{"formula": "TiNiSi2(100) slab", "sg": "Pmn21, No. 31", "case": "slab thickness = 5.7 Å", "xc": "DFT (PBE)", "surface formation energy [J m-2]": 1.41}
{"formula": "GeBi2S2Te2", "sg": "R3m, No. 160", "case": "sheet, 2-layer", "xc": "DFT-LDA", "energy of cleavage [J m-2]": 0.32}
{"formula": "SiGe(11-20) slab", "sg": "P3m1, No. 156", "case": "H-terminated 8.0 Å slab", "xc": "DFT (PBE)", "excess energy per unit surface area vs. the bulk and free H2 molecules [J m-2]": 0.222}
{"formula": "baddeleyite-type NbNO", "sg": "P21/c", "case": "(001) surface, 5.1 Å film", "xc": "DFT (PBE)", "ionisation energy [eV]": 6.76}